ClEu$_{2}$H$_{3}$ (P$\bar{3}$m1), +2.4% biaxial strain in the (0001) plane, other dimensions held by HISS → theoretical band gap 2.01 eV
ordered CaBiO$_{2}$I$_{0.25}$Br$_{0.75}$ (Cm), -1.5% biaxial strain in the (010) plane, other dimensions held by DFT-HSE06 → theoretical band gap 4.10 eV
BaSiP2O8 (C2/m), -2.4% biaxial strain in the (001) plane by DFT-HSE06 → theoretical band gap 7.41 eV
Y2Zr2O7 (Fd-3m) by HSEsol → theoretical band gap 4.37 eV
ordered ZrBr$_{2.5}$Cl$_{0.5}$ (Amm2) by r²SCAN+D3(BJ) → theoretical band gap 0.40 eV
Al$_{2}$Au$_{5}$Ca$_{2}$ (P4/mmm), +1% biaxial strain in the (100) plane by DFT-HSE06 → theoretical band gap 0.00 eV
HfNi$_{2}$Si$_{2}$ (I4/mmm), -1.5% uniaxial strain along [100] by DFT-HSE06 → theoretical band gap 0.00 eV
Ag$_{12}$BiIn$_{3}$ (Im$\bar{3}$m) by DFT-PBEsol → theoretical band gap 0.00 eV
AlCa$_{2}$NS$_{2}$ (Cmc2$_{1}$) by TPSSh → theoretical band gap 3.79 eV
Ba$_{3}$HfSb$_{6}$Zr$_{2}$ (C2/m) by DFT-PBEsol → theoretical band gap 0.00 eV
Ag$_{2}$AsInS$_{4}$ (Fmm2) by DFT-HSE06 (remark: doubtful: the cells may differ in a second way, such as a distortion that only some of them made, so their differences needn't come from the stated change) → theoretical band gap 1.43 eV
double perovskite Ba$_{2}$O$_{6}$TaYb by DFT-HSE06 (remark: 4f levels left out) → theoretical band gap 4.97 eV
AsC$_{4}$HfZr$_{4}$ (I4/mmm) by DFT-HSE06 → theoretical band gap 0.00 eV
TiMn2Te6 (C2/m) by r²SCAN+rVV10 → theoretical band gap 0.00 eV
CsRbI2O6 (Pm), on the lattice of CsKI2O6 by DFT-HSE06 → theoretical band gap 4.20 eV
Ba$_{2}$Nb$_{5}$O$_{9}$ (P4/mmm), +1% biaxial strain in the (001) plane by WC → theoretical band gap 0.00 eV
Al$_{2}$Mg$_{3}$Pd$_{4}$ (P$\bar{3}$m1) by HSE12s+SOC → theoretical band gap 0.00 eV
HfSnPt2S8 (P2/m) by DFT-HSE06 → theoretical band gap 0.49 eV
MnIrNiAl (Pmmm) by DFT-HSE06 (remark: doubtful: it relaxed to a cell whose proportions differ from the given one's by over 8%) → theoretical band gap 0.00 eV
C7H10O5 (P1), at 3 GPa by r²SCAN+D3(BJ) → theoretical band gap 5.11 eV
IrKS$_{2}$ (P$\bar{3}$m1) by r²SCAN+D3(BJ) → theoretical band gap 1.60 eV
Br$_{6}$Li$_{2}$Ti (P$\bar{3}$1m) by RS-DDH → theoretical band gap 2.97 eV
chalcostibite copper antimony disulfide by DFT-HSE06 → theoretical band gap 1.69 eV [observed: band gap = 1.5 eV]
CdMg$_{5}$Te$_{6}$ (P3m1) by DFT-PBEsol → theoretical band gap 1.67 eV
Zr3S2Se2Te2 (P3m1), P3m1 order with 21% unlike pairs by HSE06+D3(BJ) (remark: doubtful: a label or description may not fit the structure that was computed) → theoretical band gap 0.44 eV
bismuthinite (Bi2S3) (Pnma), at 2 GPa by B3PW91 → theoretical band gap 2.27 eV [observed: Bi2S3 (Pnma) at ambient pressure: band gap = 1.3 eV (298 K)]
Co$_{3}$Cu$_{6}$TiZr$_{2}$ (Fmmm), +1.6% biaxial strain in the (001) plane, other dimensions held by GAM → theoretical band gap 0.00 eV
K$_{2}$P$_{2}$Rb$_{2}$Zn (R$\bar{3}$m), +1.2% uniaxial strain along [1-100] by DFT-HSE06 → theoretical band gap 1.46 eV
Ga2Se2Te (I41md), +0.5% biaxial strain in the (100) plane by DFT-HSE06 → theoretical band gap 2.64 eV
Cs$_{4}$CuKO$_{2}$S (P4/mmm) by DD-r²SCANH → theoretical band gap 3.32 eV
Al$_{6}$InP$_{7}$ (R3m), +1% uniaxial strain along [11-20] by DFT-HSE06 → theoretical band gap 1.69 eV
SrO (Pm-3m), at 20 GPa by r²SCANh → theoretical band gap 4.02 eV [observed: SrO (phase not stated) at ambient pressure: band gap = 5.7 eV (indirect, approximate)]